La4Sc (I4/mmm) | r²SCAN | average volume per atom 34.4 Å^3/atom